Calculated properties

B₅Ir₃Ta₂ (Imm2, No. 44), (1 0 1) surface plane; RPBE; adsorption energy of C by RPBE 2.01 eV; adsorption energy of O by RPBE -0.77 eV; adsorption energy of C less that of O by RPBE 2.77 eV
AuCu₆Rh (Cmcm, No. 63), (0 2 1) surface plane; RPBE; adsorption energy of C by RPBE 2.55 eV
Sc2Rh3Ir (P63/mmc), (10-10) surface; RPBE; adsorption energy of C by RPBE 2.16 eV
GdGePt₃ (P4mm, No. 99), (0 0 1) surface plane; RPBE; adsorption energy of C by RPBE 3.68 eV
AcCo2Ge2 (I4/mmm), (001) surface; RPBE; adsorption energy of C by RPBE 3.06 eV
B₃C₂Ni₂Th₂ (Cmcm, No. 63), (1 0 0) surface plane; RPBE; adsorption energy of C by RPBE 1.94 eV; adsorption energy of O by RPBE -1.08 eV; adsorption energy of C less that of O by RPBE 3.02 eV
NdNiRuAs2 (P4/nmm), (112) surface; RPBE; adsorption energy of C by RPBE 1.31 eV; adsorption energy of O by RPBE -0.52 eV; adsorption energy of C less that of O by RPBE 1.83 eV
Cu₄La₃Pt₄ (Immm, No. 71), (0 1 1) surface plane; RPBE; adsorption energy of C by RPBE 3.34 eV
EuNi2Ga3 (Cmcm), (100) surface; RPBE; adsorption energy of C by RPBE 2.52 eV; adsorption energy of O by RPBE -1.28 eV; adsorption energy of C less that of O by RPBE 3.81 eV
Mg₄P₆Pd₃Rh₄ (Pm-3n, No. 223), (1 1 1) surface plane; RPBE; adsorption energy of C by RPBE 3.13 eV; adsorption energy of CH3 by RPBE 0.61 eV; adsorption energy of C less that of CH3 by RPBE 2.52 eV
NiRhSb₃Te (P2₁, No. 4), (0 0 1) surface plane; RPBE; adsorption energy of C by RPBE 3.84 eV; adsorption energy of CH3 by RPBE 0.88 eV; adsorption energy of C less that of CH3 by RPBE 2.95 eV
IrSbSc (F-43m, No. 216), (1 1 1) surface plane; RPBE; adsorption energy of C by RPBE 2.78 eV
LaHfN2 (R-3m), (10-14) surface; RPBE; adsorption energy of C by RPBE 2.86 eV
Pd8In2Po (P4/mmm), (001) surface; RPBE; adsorption energy of C by RPBE 1.63 eV; adsorption energy of CO by RPBE -1.25 eV; adsorption energy of C less that of CO by RPBE 2.89 eV
AgCuLu₂Pb₂ (P3m1, No. 156), (10-12) surface plane; RPBE; adsorption energy of C by RPBE 2.35 eV
Ga₃Re₄Si₅ (P4mm, No. 99), (0 0 1) surface plane; RPBE; adsorption energy of C by RPBE 2.47 eV; adsorption energy of O by RPBE 0.01 eV; adsorption energy of C less that of O by RPBE 2.46 eV